Computed values

Formula & Case & Theory & Remark & Result \\
\hline
SiO2 on Si(001) under 1.5% biaxial tension & Si atom (bonded to 3 Si at 2.31 to 2.40 Å; 0.0 Å from the defect's centre; 0.7 Å into the Si from the interface) at a Si dangling bond (backed by three Si, a centre of the Pb family) (charge -1; 0.7 Å into the Si from the interface) in a stack & PBEsol ΔSCF on HSE06 geometries & atoms' shifts narrowly missed their lab check; one small model of the interface; the frozen core made Si's shifts 12% too large in test molecules & binding-energy shift of the Si 2p photoemission line from its mean position in the defect-free Si interior -1.40 eV; ΔE$_{init}$(Si 2p) relative to the mean binding energy inside the defect-free Si -1.47 eV; Si 2p final-state shift, referenced to the mean peak position in the interior of the pristine Si 0.07 eV \\
diamond cubic Si & substitutional Al atom next to an O interstitial defect, charge -1, atom: Si with 3 Si at 2.30 to 2.34 Å, 1 Al at 2.40 Å and 1 O at 2.95 Å, 2.4 Å from the defect & HSE06 ΔSCF on r2SCAN geometries & such values missed their lab check; one k-point can split like atoms by about 0.3 eV; the frozen core may make Si's shifts 10 to 20% too large & ΔBE(Si 2p) vs. defect-free bulk -1.08 eV \\
HfO$_{2}$ on SiO$_{2}$/Si(001) & Si atom (bonded to 1 H at 1.49 Å, 2 O at 1.62 to 1.63 Å and 1 Si at 2.37 Å; bonded to the added H; 0.1 Å into the Si from the Si/SiO2 interface at the channel's upper face) at interstitial H (charge 0; spin moment 1 μB; 0.2 Å into the Si from the Si/SiO2 interface at the channel's upper face) in a stack & HSE06 ΔSCF & atoms' shifts narrowly missed their lab check; one small model of the interface; the mean of any spin-split line; the frozen core made Si's shifts 12% too large in test molecules & binding-energy shift of the Si 2p photoemission line from its mean position in the defect-free Si interior 2.02 eV \\
SiO$_{2}$ over Si$_{3}$N$_{4}$ & Si atom (bonded to 3 O at 1.62 to 1.64 Å and 1 Si at 2.35 Å; 1.3 Å from the defect's centre; 4.7 Å into the amorphous SiO2 from the interface) at an O vacancy (charge 0; 4.0 Å into the amorphous SiO2 from the interface) in a stack & PBEsol ΔSCF on HSE06 geometries & atoms' shifts narrowly missed their lab check; one small model of the interface; the frozen core made Si's shifts 12% too large in test molecules; includes this model's interface dipole & ΔE$_{B}$(Si 2p) referenced to the average line position inside the a-Si$_{3}$N$_{4}$ layer without the defect 0.84 eV; initial-state Si 2p CLS vs. the mean line of the defect-free a-Si$_{3}$N$_{4}$ interior 0.23 eV; Si 2p CLS, screening part (ref. mean line inside defect-free a-Si$_{3}$N$_{4}$) 0.61 eV \\
SiO$_{2}$ (nitrided) on SiC (4H polytype, polar planes) & Si atom (bonded to 4 O at 1.61 to 1.65 Å; 2.8 Å from the defect's centre; 2.1 Å into the amorphous SiO2 from the interface at the C face (000-1) of 4H-SiC) at interstitial O (charge 0; 0.5 Å into the 4H-SiC from the interface at the C face (000-1) of 4H-SiC) in a stack & PBEsol ΔSCF on HSE06 geometries & atoms' shifts narrowly missed their lab check; one small model of the interface; a lower structure may be missing; the frozen core made Si's shifts 12% too large in test molecules & Si 2p binding energy shift with respect to the same atom without the defect 0.05 eV; Si 2p ΔBE, initial-state part (with defect minus without, same atom) 0.04 eV; final-state contribution to the Si 2p core-level shift relative to the same atom without the defect 0.01 eV \\